Calculated properties

1. Co2Fe (0 0 1) surface (C2/m), 15.8 Å film: EAM (force field) surface energy 2.28 J m-2
2. CuRh5 (1 0 1) surface (P4/mmm), 10.4 Å film: HSEsol (remark: doubtful: it includes the strain energy of another functional's geometry) surface energy 2.67 J m-2
3. Mg4Zr5 (1 0 0) surface (I4/mmm), 9.4 Å film: EAM (force field) surface energy 1.38 J m-2
4. Bi2PdSn3Sr3 (10-10) surface (P-62m), 21.2 Å film: MACE-MPA-0 (machine-learned potential) surface energy 0.35 J m-2
5. Bi2CdSn (1 1 0) surface (I-42d), 7.1 Å film: PBEsol surface energy 0.34 J m-2
6. Au6GeSr (11-20) surface (R-3m), 17.1 Å film: r2SCAN surface energy 0.81 J m-2
7. Cu4LaSc (10-10) surface (P6/mmm), 11.0 Å film: r2SCAN surface energy 1.47 J m-2
8. AlTa (10-10) surface (P63/mmc), 12.6 Å film: r²SCAN+SOC (remark: doubtful: it includes the strain energy of another functional's geometry) surface energy 2.09 J m-2